Calculated properties

With PBEsol+DMFT, we obtain for SrPdMnSi2 (space group F222, no. 22) a largest lasting moment of a d shell in the paramagnet of 2.382 μB and a largest instantaneous moment of a d shell of 2.892 μB.
Calculations on MnVF6 (space group R-3, no. 148) with PBEsol (remark: without LO-TO splitting) yield a top optical phonon of 514 cm⁻¹.